{"formula": "O2 Zr1", "sg": "P42/nmc, #137", "case": "applied [001]–[100] shear of +4.5%", "xc": "GW (G0W0@PBE)", "computed band gap [eV]": 5.50, "experimental value": "unstrained O2 Zr1 (tetragonal, P42/nmc): band gap = 5.8 eV"}
{"formula": "As4 Cd3 Li4 Zn1", "sg": "P-43m, #215", "case": "pressurized to 4 GPa", "xc": "GGA-PBE", "computed band gap [eV]": 0.30}
{"formula": "Cu1 In2 Sn2", "sg": "C2/c, #15", "case": "-3% [010] uniaxial strain", "xc": "GGA-PBE", "computed band gap [eV]": 0.00}
{"formula": "Fe1 Se1", "case": "nanosheet", "xc": "PW91", "remark": "doubtful", "computed band gap [eV]": 0.00}
{"formula": "Bi1 Ge2 Sb3 Te8", "sg": "R3m, #160", "xc": "LDA", "computed band gap [eV]": 0.00}
{"formula": "Sn3Si4C3Ge4", "sg": "R3m", "case": "at 2 GPa", "xc": "LDA", "computed band gap [eV]": 0.00}
{"formula": "B2 La1 S6 Sc1", "sg": "R-3, #148", "xc": "AM05", "computed band gap [eV]": 1.83}
{"formula": "Bi1 K1 O6 Zr2", "sg": "Fm-3m, #225", "xc": "LAK", "computed band gap [eV]": 1.30}